## Cl loss from SiCl3N(C(CH3)(NCH3))(CH3)* to give SiCl2N(C(CH3)(NCH3))(CH3)* + Cl* on the Ru/Si-terminated (110) facet of RuSi (CsCl prototype)
harmonic transition-state theory on RPBE//rev-vdW-DF2 results
common logarithm of the rate constant of the back reaction in s⁻¹ per site, at 300 °C and unit coverages: -6.0
log10 of the reactive sticking coefficient at 300 °C: -25.7

## SiH2(NEt2)2 adsorbed on α-cristobalite SiO2(101) with 2.4 OSiMe3 and 2.4 OH per nm², non-dissociative adsorption, θ = 0.61 nm⁻²
r2SCAN+rVV10 results
remark: one of several forms of this termination
E_def(surface): 0.05 eV
molecular deformation energy on adsorption: 0.05 eV
interaction energy between the distorted adsorbate and distorted surface: -0.75 eV
nonlocal dispersion contribution to the adsorption energy: -0.58 eV